According to DFT (r2SCAN), ZnPH (space group Cc) has a net moment of 0.0 μB per atom.
At the HSEsol level, TiK₂Se₃ (space group Cmcm) shows a net moment of 0.0 μB per atom.
At the DFT (r2SCAN) level, NbLi₂KO₄ (space group P2₁/m) shows a density of 2.93 g/cm³ and a cohesive energy of 5.22 eV/atom.
According to r2SCAN+rVV10, AlRbH₄ (space group I4₁/amd) has a density of 1.99 g/cm³, an energy above competing phases of -11 meV/atom and a cohesive energy of 2.60 eV/atom.
According to hybrid DFT (HSE06), CF (space group P-3m1) has a theoretical band gap of 4.7 eV. Experimentally, CF (fluorographene) has an optical gap of 3.8 eV (298 K, sheets dispersed in acetone, band-to-band emission peak, photoluminescence).
According to r2SCAN0, AlPO₄ (aluminium phosphate) (space group I-4) has a theoretical band gap of 8.8 eV. Experimentally, AlPO4 (phase not stated) has an optical gap of 8.1 eV.
At the DFT-PBE level, CrSbS₃ (chromium antimony trisulfide) (space group Pnma) shows a volume of 21 Å³ per atom.
At the r2SCAN+rVV10 level, ZrCsBr₃ (space group P-6m2) shows a volume of 32 Å³ per atom.